DFT results

With r2SCAN, we obtain for the (001) surface of BaZn2Si2O7 (Cmcm) (ending in half a plane of Zn over 2 O) a surface formation energy of 1.0 J/m^2.
Calculations on Si on Al's site in rhombohedral BiAlO3 (R3c) with DD-RSH-CAM yield a trap level Et − Ev (+/0) of 4.69 eV and a trap depth Ec − Et (+/0) of 0.00 eV.
Calculations on a vacancy of Ge next to interstitial F in zinc-blende SiGe (F-43m) (an ordered alloy) with HSE06 (remark: v_Ge–F_i can rearrange into a lower defect; v_Ge(-1) can rearrange into a lower defect; F_i can rearrange into a lower defect) yield a binding energy of the complex (energy cost of separating the pair) for V_Ge′ + F_i′ ⇌ (V_Ge–F_i)′′ of 2.36 eV.
Calculations on a beryllium vacancy in CdBe2Se3 (Fdd2, #43) (crystallographic site 8a located at 0, 0, 0.5) with HSE06 (remark: further charges may be stable) yield a trap level Et − Ev (-/2-) of 0.83 eV and a trap depth Ec − Et (-/2-) of 2.52 eV.